First-principles data

| Formula | Space group | Case | Method | Remark | Result |
|---|---|---|---|---|---|
| gas-phase dissociative ionization e⁻ + HfCl3(Me-amd) → HfCl3⁺ + Me-amd + 2 e⁻ | - | Me-amd: N,N'-dimethylacetamidinato | r2SCAN-D4//ωB97X-D3(BJ) | not checked against measurements | thermochemical threshold energy at 0 K 12.72 eV |
| rhombohedral ZnInGaO$_4$ (indium gallium zinc oxide) | R3m, #160 | $\mathrm{As_{Ga}}$ center, ordered approximant, 1e20 defects/cc, each with charge +2, excl. free-carrier scattering, directional avg. | PBEsol (partly with r2SCAN force constants) + T-matrix and Boltzmann transport | the same calculation in r2SCAN missed its lab check on dopants that give free carriers; the defect's scattering is probably a little low; the real, disordered material conducts heat much less well | lattice thermal conductivity at 300 K (free paths limited by boundaries to 20 nm) 4.91 W/(m K); lattice thermal conductivity at 300 K (free paths limited by boundaries to 100 nm) 8.65 W/(m K); lattice thermal conductivity at 300 K (free paths limited by boundaries to 1000 nm) 14.8 W/(m K) |
| aqueous-phase attack of the HF$_2$⁻ ion that cleaves the Si–N bond of Si(NH$_2$)$_3$-NHSiF$_3$ (a cluster representing silicon nitride) | - | 3 extra explicit H2O, [etchant] = 1 M, associative pathway | ωB97M-V/SMD//B3LYP-D4 | this method missed its lab check | electronic energy of the product complex relative to the separated reactants -73.3 kJ/mol |
| CpH adsorbed on bare Ir(111) | - | associative (non-dissociative) adsorption at 0.98 nm⁻² | r2SCAN+rVV10 | - | deformation energy of the surface 0.30 eV; deformation energy of the adsorbate 2.40 eV; interaction energy of the deformed adsorbate and surface -5.31 eV; nonlocal dispersion term of the adsorption energy -0.63 eV |
| B2 NiAl | Pm-3m | r2SCAN structure | LAK + Boltzmann transport with a constant relaxation time | the same calculation in r2SCAN missed its lab check on Hall coefficients for a constant mean free path | ordinary weak-field Hall coefficient at 295 K (negative if electron-like) 0.425 ×10⁻¹⁰ m³/C |
| cubic Dy$_2$O$_3$ (dysprosium(III) oxide) | Ia$\bar{3}$, #206 | $\mathrm{Ta_{i}}$ center, each chemical potential set to the energy per atom of the pure element | r2SCAN with HSE06 band edges | a lower state may be missing; an unsure finite-size correction; the guest's 4f shell is frozen; not checked against measurements | formation energy with Fermi level in mid gap 2.27 eV; most stable charge with Fermi level in mid gap 5 e |
| monoclinic Al$_8$Mo$_3$ | C2/m, #12 | $\mathrm{O_{i}}$ center, β = 101° | DFT-r2SCAN | - | relaxation volume (220-site supercell) 5.8 Å³; distance from the defect atom to the nearest Al atom 1.92 Å |
| Mn-doped (11$\bar{2}$1)[1$\bar{1}$00] symmetric tilt GB in hcp Ru | - | replacing ruthenium 3.2 Å from the grain-boundary plane, one solute atom for every 0.84 nm² | DFT-r2SCAN | this method missed its lab check | segregation energy from a substitutional site in bulk Ru (negative if bound) -0.07 eV |
| clean Cu(111) surface | - | (cyclopentadienyl)tris(dimethylamido)hafnium adsorbed on a full inhibitor layer of hexanethiol (bound by HexSH → C6H13S* + ½ H2; 6.1 per nm²), 1.48 nm² surface unit cell, gas-phase pressure of 10 Pa | transition-state theory on rev-vdW-DF2//r2SCAN+rVV10 | not checked against measurements; with estimated vibrations | log10 of the equilibrium fractional coverage by the intact molecule, ignoring reactions (250 °C) -12.1 |
| first transition state in the aqueous oxidation of the Si-Si bond of SiH2(OH)-SiH2F (a cluster model of silicon) by H2O2 | - | 3 further explicit waters, etchant at 1 mol/L, multistep oxidation; at this point: Si-O forms and H transfer | B3LYP-D4/C-PCM | - | Si-Si distance (bond to the leaving group) 2.355 Å; magnitude of the imaginary frequency 474 cm-1 |
| Si(100)-(2×1), with one F on each dimer atom | - | recoil ejection of SiF from the surface, kick 25° from the outward normal at a random open azimuth to the group SiF as a whole, which has 3 Si-Si bonds to the surface and whose Si lies 1.51 Å below the highest atom, 1.18 nm² cell at 0 K, one trajectory after a recoil of 8.762 eV | r2SCAN molecular dynamics | - | gain in potential energy (at 10.4 fs) 1.21 eV; gain in potential energy (at 20.09 fs) 2.99 eV; gain in potential energy (at 33.67 fs) 4.58 eV; gain in potential energy (at 52.88 fs) 5.33 eV; gain in potential energy (at 70.94 fs) 5.90 eV; gain in potential energy (at 95.08 fs) 6.42 eV |
| rock salt GaN with O on 6.25% of the anion sites and compensating vacancies on 2.08% of the cation sites | - | stress-free, Ga47N45O3 cell | r2SCAN+rVV10 | - | volume per cation site 18.65 Å³ |
| amorphous In-Ga oxide (In:Ga = 1:1) | - | O atom (bonded to 2 In and 2 Ga at 1.94 to 2.25 Å), defect-free, quenched sample 2 | r2SCAN with semicore states | such values missed their lab check; a learned potential made the glass | quadrupole coupling C_Q of ¹⁷O 2.37 MHz |
| gaseous AlHMe2 | - | name: hydridodimethylaluminium (DMAH) | ωB97X-D3(BJ) | - | Al-H distance (center to ligand) 1.591 Å; Al-C distance (center to ligand) 1.955 Å; C-Al-C angle 121 degrees; smallest C-Al-H angle 119 degrees; largest C-Al-H angle 120 degrees |
| the reaction SiCl3N(C(CH3)(NCH(CH3)2))(CH(CH3)2)* → SiCl2N(C(CH3)(NCH(CH3)2))(CH(CH3)2)* + Cl* on Ni/Si-terminated NiSi(111) | - | - | harmonic transition-state theory on r2SCAN+rVV10//rev-vdW-DF2 | the same calculation in rev-vdW-DF2 missed its lab check on barriers | log10 of the backward rate constant in s⁻¹ (300 °C, per site at unit coverages) -8.4; log10 of the reaction probability per collision from the gas (300 °C) -2.2 |
| α-beryllia | - | $\mathrm{F_{O}}$-$\mathrm{H_{i}}$ associate, net charge 0 e | DFT-r2SCAN | - | Bader charge of Be (mean over 2 atoms 1.6 Å from the defect's centre) 1.70 e; Bader charge of Be (mean over 2 atoms 2.1 Å from the defect's centre) 1.73 e; Bader charge of Be (one atom 2.5 Å from the defect's centre) 1.73 e; Bader charge of O (mean over 4 atoms 2.6 Å from the defect's centre) -1.73 e; Bader charge of O (one atom 2.7 Å from the defect's centre) -1.72 e; Bader charge of Be (one atom 2.8 Å from the defect's centre) 1.73 e |
| the gas-phase ligand exchange SiH3N(CH3)2 + AlH3 → SiH4 + AlH2(N(CH3)2) | - | - | r2SCAN-D4//ωB97X-D3(BJ) | not checked against measurements | activation enthalpy at 298 K (from separated reactants, singlet path) -57.7 kJ/mol |
| InGaZnO4 (R3m) with Nb on 11.1% of the Ga sites (1.4×10²¹ cm⁻³) | - | crystal with Ga and Zn in separate layers, periodic array of neutral dopants, at the undoped r2SCAN lattice, site symmetry m, no spin-orbit coupling | DFT-r2SCAN | not checked against measurements; another form is close in energy, and other methods may prefer it | band velocity relative to the undoped band's (corrected for the array's band folding, at the Fermi surface) 0.95; spectral weight kept by the unfolded band (at the Fermi surface) 93 %; share of the band on Nb (at the Fermi surface) 3.3 %; share of the band on the replaced atom before doping (at the Fermi surface) 1.8 % |
| gas-phase dissociative ionization e⁻ + GeMe(NH2)3 → GeMe(NH2)2⁺ + NH2 + 2 e⁻ | - | - | B2GP-PLYP-D3(BJ)//ωB97X-D3(BJ) | not checked against measurements | thermochemical threshold energy at 0 K 9.58 eV |
| P substituting for Sc at the Σ3 (112)[1-10] symmetric tilt grain boundary in L12 Al3Sc | - | solute concentration per unit boundary area: 0.61 nm⁻² | RPBE | not checked against measurements | segregation energy from the same sort of site in bulk Al3Sc (negative if bound) (most stable site) -1.70 eV |
| amorphous mixed oxide of indium, gallium and zinc in the atomic proportions 4:2:3 | - | Zn atom (neighbours O at 1.90, 1.97, 2.00 and 2.06 Å; nearest metal Zn at 3.18 Å; 2.22 Å from the defect) at interstitial H (charge +1; as a hydroxyl; nearest metals Zn at 2.2 Å, Zn at 2.6 Å, In at 2.6 Å, In at 2.7 Å and In at 2.8 Å) | HSE06 on r2SCAN geometries | such values missed their lab check; a learned potential made the glass | quadrupole coupling C_Q of ⁶⁷Zn 18.8 MHz; field-gradient asymmetry η 0.56 |
| rutile modification of TiO$_2$ | - | C2/c film in (111) orientation, epitaxial strain η = +0.5%, ideal rutile axes labeled so that a ≤ b | PBEsol on r2SCAN+rVV10 geometries | this method missed its lab check; its symmetry isn't settled | optical permittivity along a 7.34; optical permittivity along b 7.34; optical permittivity along c 8.85 |
| a 6-layer stack of MoSe2 in AbA BcB CaC AbA BcB CaC stacking | - | sites lettered from the bottom, anions in capitals | HSE06 on r2SCAN+rVV10 geometries | not checked against measurements | share of the conduction band minimum on layer 5 from the bottom 3 %; share of the conduction band minimum on layer 6 from the bottom 0.00 % |
| an adlayer of atomic Si on Ru/Si-terminated CsCl-type RuSi(110) | - | 0.97 nm² cell | rev-vdW-DF2 | lies above a mixture of thinner and denser layers in rev-vdW-DF2 | work function (4.1 per nm²) 4.96 eV; mean Bader charge per adsorbate (4.1 per nm²) 0.21 e; work function (6.2 per nm²) 4.94 eV; mean Bader charge per adsorbate (6.2 per nm²) 0.15 e; work function (8.2 per nm²) 4.81 eV; mean Bader charge per adsorbate (8.2 per nm²) 0.12 e |
| removal of one bromine atom from an isolated TaCl$_4$Br molecule to leave TaCl$_4$ | - | - | B2GP-PLYP-D3(BJ)//ωB97X-D3(BJ) | not checked against measurements | bond dissociation energy at 0 K 3.11 eV |
| TaSi2 | P6222 | 0.2 at.% excess Si | r2SCAN + transition-state theory with r2SCAN vibrations | this method missed its lab check on diffusion in compounds; a lower path may exist | Arrhenius activation energy at 300 °C of the net-transport (not tracer) diffusivity of whole formula units (in the basal plane) 4.99 eV; log10 of the net-transport (not tracer) diffusivity of whole formula units in cm²/s at 100 °C (in the basal plane) -70.9; log10 of the net-transport (not tracer) diffusivity of whole formula units in cm²/s at 300 °C (in the basal plane) -47.5; log10 of the net-transport (not tracer) diffusivity of whole formula units in cm²/s at 400 °C (in the basal plane) -40.9; prefactor of the net-transport (not tracer) diffusivity of whole formula units (in the basal plane) 0.0003 cm²/s; activation volume of the net-transport (not tracer) diffusivity of whole formula units (in the basal plane) -0.11 atomic volumes |
| quartz (silicon dioxide) | P3$_2$21, #154 | $\mathrm{P_{Si}}$-$\mathrm{Vac_{O}}$ associate, net spin moment: 0 μB for charge +3, 1 μB for charge +2, metastable defect configuration for charge +2 | DD-r2SCAN | it has rearranged away from the named sites; the pair isn't bound at some charges; an unsure charge correction; such values missed their lab check | emission width at 0 K (hole capture at charge +2) 0.75 eV |
| otherwise clean Ge(001)-2×1, strained by +1.5% in its plane | - | reaction SiH2* → SiH* + H* (decomposition of an adsorbed fragment; the group's H moves to a surface Ge atom that is bonded to its site) bridging neighbouring atoms of two dimers in one row (Ge and Ge), 2.64 nm² cell | r2SCAN+rVV10 | this method missed its lab check on barriers; a state with two lone dangling bonds may have a lower, spin-polarized form | activation barrier 1.03 eV; reverse barrier 0.72 eV |
| reactant complex of the gas-phase ligand exchange RhCp(CO)2 + Al(CH3)3 → Rh(CH3)(CO)2 + Al(CH3)2Cp | - | in the singlet electronic state | ωB97X-D3(BJ) | - | Al-C distance (bond that the reaction forms) 3.25 Å; Al-C Mayer bond order (bond that the reaction forms) 0.00 |
| the gas-phase dissociative ionization e⁻ + NbOBr3 → NbOBr2 + Br⁺ + 2 e⁻ | - | - | B2GP-PLYP-D3(BJ)//ωB97X-D3(BJ) | not checked against measurements | thermochemical threshold energy at 0 K 15.63 eV |
| amorphous In-Ga-Zn oxide (In:Ga:Zn = 3:1:2) | - | O atom (bonded to 2 In and 1 Zn; to 3 In and 1 Zn without the defect; 3.02 Å from the defect) at interstitial H (charge -1; as a hydroxyl; nearest metals In at 2.6 Å, In at 2.6 Å, Ga at 2.7 Å, Zn at 2.8 Å and In at 3.1 Å) | DFT-r2SCAN | such values missed their lab check; a learned potential made the glass; it may ionize in a larger cell; metals trap two of the electrons, and in HSE06 such forms are almost never as stable as charge +1 | quadrupole coupling C_Q of ¹⁷O 3.16 MHz; field-gradient asymmetry η 0.36 |
| α-Al2O3 | R-3c | Pd on Al's site, charge +1, no free-carrier scattering, 1e20 defects/cm³ | HSE06 (partly with r2SCAN force constants) + T-matrix and Boltzmann transport | the same calculation in r2SCAN missed its lab check on dopants that give free carriers; the defect's scattering is probably a little low | mean phonon-defect scattering rate from the force-constant change alone (2 THz) 0.21 ns⁻¹; mean phonon-defect scattering rate from the force-constant change alone (3 THz) 1.1 ns⁻¹; mean phonon-defect scattering rate from the force-constant change alone (4 THz) 3.6 ns⁻¹; mean phonon-defect scattering rate from the force-constant change alone (6 THz) 17 ns⁻¹; mean phonon-defect scattering rate from the force-constant change alone (8 THz) 34 ns⁻¹; mean phonon-defect scattering rate from the force-constant change alone (12 THz) 87 ns⁻¹ |